First-principles data

G-phase Al₁₆Co₇Ti₆; HSE06 hybrid DFT; density of states within about 0.4 eV of the Fermi level: 0.518 states/eV per atom
Hf2Ti4In2C (space group I4/mmm); HSE06 hybrid DFT; density of states within about 0.4 eV of the Fermi level: 0.621 states/eV per atom
Mn2CuAs2O8 (space group P-1), neutral O vacancy (site 4 of 4), 26-atom cell; DFT (PBEsol); computed widest gap near the Fermi level: 0.612 eV; computed gap between filled and empty levels: 0.000 eV
Pd₂PtHf, (100) slab, ~10 Å thick ({110} of the parent tetragonal lattice), outermost Pd replaced by Cu; DFT (PBEsol); density of states within about 0.2 eV of the Fermi level: 0.540 states/eV per atom
(101̄0) In₃CuIr₂Mg₃ surface (space group P6̄2m), 19.8 Å slab; HSEsol (remark: doubtful: it includes the strain energy of another functional's geometry); surface energy: 1.47 J/m2
ZnMgSr₄Sb₄ (space group Cm); DD-PBE0; computed band gap: 0.95 eV
ULa2O6 (space group P-3m1), (11-20) surface, 5.9 Å film; HSE06 hybrid DFT; computed band gap: 3.63 eV
Sc₃Ge₂ (space group R3̄), neutral vacant Sc site (Va(Sc)) (13-fold site), 30-site supercell, μ_Sc at the Sc-rich limit; HSE06 hybrid DFT (remark: doubtful: it includes the strain energy of another functional's geometry); formation energy: 2.48 eV
ZrTiSe2Te2, As substituting for Te (site 4 of 4) in a sheet, 1 in 12; DFT (PBEsol); substitution energy: 0.97 eV
CuAu₄ (space group I4/mmm), In dopant on an Au site (In(Au)) (next to 8 Au and 4 Cu), on 1 of 20 sublattice sites; PET-OMAD-S (machine-learned potential); substitution energy: -0.29 eV
Zr2AlC (space group R-3m), (11-20) surface, 9.9 Å film; DFT-LDA (remark: doubtful: it includes the strain energy of another functional's geometry); surface energy: 2.37 J/m2
TiCoAl (space group Cmcm), (001) surface, 6.0 Å film; r2SCAN meta-GGA; mean distance to the nearest neighbour: 2.368 Å; distance between the film's outermost nuclei: 4.184 Å; shortest distance between two atoms: 2.309 Å
Al₄NiPt₄Ru₃ (space group Cm), Pb dopant on a Pt site (Pb(Pt)) (next to 3 Al and 5 Ru), on 1 of 12 sublattice sites; DFT (PBEsol); substitution energy: 1.83 eV
TiTa2Si2 (space group P4/mbm), (100) surface, 9.9 Å film; optB88-vdW; density of states within about 0.2 eV of the Fermi level: 0.762 states/eV per atom
Sn₄MgTe₅ (space group C2/m), Bi dopant on a Sn site (Bi(Sn)) (site 2 of 2), on 1 of 12 sublattice sites; rev-vdW-DF2 (remark: doubtful: it includes the strain energy of another functional's geometry); substitution energy: 0.69 eV
L12 Ir₃Ti, In dopant on a Ti site (In(Ti)), on 1 of 8 sublattice sites; DFT (PBEsol); density of states within about 0.4 eV of the Fermi level: 0.758 states/eV per atom
PtLa₂Se (space group P6₃/mmc); PET-OMAD-S (machine-learned potential); elastic constant C44: 16.16 GPa; Poisson's ratio (Hill average): 0.396; longitudinal speed of sound in a polycrystal: 3.342 km/s; transverse speed of sound in a polycrystal: 1.386 km/s; elastic Debye temperature: 154.3 K
CuKCl₂, (112̄0) slab, film thickness ~10 Å, plane indexed on the ordered lattice, Rb replacing the outermost K atoms; vdW-DF2; electron affinity: 2.69 eV
AlNa₃F₆ (space group P2₁/c); r2SCAN meta-GGA; computed widest gap near the Fermi level: 7.979 eV; computed gap between filled and empty levels: 7.979 eV
(001) HgPd surface (space group P2₁3), 10.4 Å slab; DFT (PBEsol); computed band gap: 0.00 eV
AgInSe2O8 (space group C2/m), neutral O vacancy (site 3 of 3), 36-atom cell; evGW0@PBEsol; computed widest gap near the Fermi level: 4.017 eV; computed gap between filled and empty levels: 4.017 eV
Al₃InAs₂Sb₂ (space group Cmm2); HSE06 hybrid DFT; computed widest gap near the Fermi level: 1.148 eV; computed gap between filled and empty levels: 1.148 eV
NiCo₄Fe (space group P3m1); PET-OMat-S (machine-learned potential); lowest optical phonon at the zone centre (negative if imaginary): 72.97 cm⁻¹
(100) GaCd₂AgS₄ surface (space group I4̄2m), 11.5 Å slab; DFT (PBEsol); ionization energy: 6.29 eV
CuYSi (space group P4/nmm), neutral vacant Si site (Va(Si)), 24-atom cell, chemical potentials of the pure elements; HSE06 hybrid DFT (remark: doubtful: it includes the strain energy of another functional's geometry); formation energy: 2.96 eV
FeB-type HfSi, neutral vacant Hf site (Va(Hf)), 32-site supercell; DFT (PBEsol); density of states within about 0.4 eV of the Fermi level: 0.362 states/eV per atom
BiSnAu₃In₄ (space group P3m1), Pb dopant on an In site (Pb(In)) (site 2 of 4), on 1 of 16 sublattice sites; r2SCAN meta-GGA; substitution energy: 0.37 eV
(110) MgSrBa₂ surface (space group P4/mmm), 15.3 Å slab; r2SCAN+SOC; density of states within about 0.2 eV of the Fermi level: 1.294 states/eV per atom
YZrGe (space group I4/mmm), Al substituting for Ge, 1 in 10; WC (remark: doubtful: it includes the strain energy of another functional's geometry); substitution energy: 1.57 eV
Ag2Al (space group P4/nmm), (100) surface, 4.3 Å film; MS-PBEl; work function: 4.19 eV
Ga₂CuTi₆ (space group P6̄2m), Mg dopant on a Ti site (Mg(Ti)) (12-fold site), on 1 of 18 sublattice sites; r2SCAN meta-GGA; density of states within about 0.4 eV of the Fermi level: 1.003 states/eV per atom
Li3NbO4 (space group I-43m), Sr substituting for Nb, 1 in 4; optPBE-vdW; net spin moment of the cell: 3.001 μB; largest spin moment on one atom: 0.575 μB